DFT results

## orthorhombic YAlO₃ [Pnma, No. 62]
r2SCAN0 results
formation energy: -3.7 eV/atom
expt.: formation enthalpy = -1813.4 kJ/mol, or -3.7589 eV/atom (perovskite, 298 K)

## orthorhombic YCoGe₂ [Cmcm, No. 63]
DFT-r2SCAN results
formation energy: -0.6 eV/atom

## triclinic TeSe [P1, No. 1]
r2SCAN+rVV10 results
formation energy: 0.0 eV/atom

## CdBr [C2/m]
DFT-HSE06 results
formation energy: -0.7 eV/atom

## monoclinic Dy₂MnPtO₆ [P2₁/c, No. 14]
r2SCAN+U results
formation energy: -2.7 eV/atom

## chalcopyrite MgGeAs₂
DFT-HSE06 results
formation energy: -0.3 eV/atom

## orthorhombic MgSi₂O₅ [Pbam, No. 55]
DFT-r2SCAN results
formation energy: -2.9 eV/atom

## CaCu5-type YCu₅
r2SCAN+rVV10 results
formation energy: -0.2 eV/atom

## cubic TaRu₃ [Pm3̄m, No. 221]
DFT-r2SCAN results
formation energy: -0.2 eV/atom

## monoclinic Sm₂(CN₂)₃ [C2/m, No. 12]
DFT-HSE06 results
formation energy: -0.8 eV/atom

## Ca3MoO6 [R-3]
r2SCANh results
formation energy: -2.9 eV/atom

## monoclinic ordered Ta₀.₅Nb₀.₅O₂ [C2/m, No. 12]
DFT-HSE06 results
formation energy: -2.6 eV/atom

## orthorhombic Mg₂CdS₃ [Cmc2₁, No. 36]
r2SCAN+rVV10 results
formation energy: -1.4 eV/atom

## CaGeSe2 [Pm]
r2SCAN+rVV10 results
formation energy: -1.3 eV/atom

## monoclinic Tl₃CuBr₆ [P2₁/c, No. 14]
r2SCAN+rVV10 results
formation energy: -0.7 eV/atom

## CrVO4-type InVO₄
r2SCANh results
formation energy: -2.3 eV/atom